Computed values

Calculations on Mg2SnGeP4 (I-4) with DFT-HSE06 yield a ΔE_f of -0.4 eV atom⁻¹. Calculations on Ni6WV (#25) with DFT-r2SCAN yield a ΔE_f of -0.1 eV atom⁻¹. Calculations on HgKSb (#194) with r2SCAN+rVV10 yield a ΔE_f of -0.4 eV atom⁻¹. Calculations on SbAsTe3 (#160) with HSE06+D3 yield a ΔE_f of -0.1 eV atom⁻¹. With DFT-r2SCAN, we obtain for NbTi2C3 (#71) a ΔE_f of -0.9 eV atom⁻¹. Calculations on Al4Zn2Sr (#65) with r2SCAN+rVV10 yield a ΔE_f of -0.2 eV atom⁻¹. Calculations on InAsO3 (#160) with DFT-r2SCAN yield a ΔE_f of -1.5 eV atom⁻¹. With DFT-r2SCAN, we obtain for Sc3GeSe2 (#71) a ΔE_f of -1.6 eV atom⁻¹. With r2SCAN+rVV10, we obtain for magnesium hexafluorotitanate (#148) a ΔE_f of -3.8 eV atom⁻¹. Calculations on thorium oxytelluride (#129) with DFT-r2SCAN yield a ΔE_f of -2.9 eV atom⁻¹. Calculations on Pd6TaHf (#123) with DFT-PBEsol yield a ΔE_f of -0.7 eV atom⁻¹. Calculations on Ti5Os (Cmmm) with DFT-r2SCAN yield a ΔE_f of -0.3 eV atom⁻¹.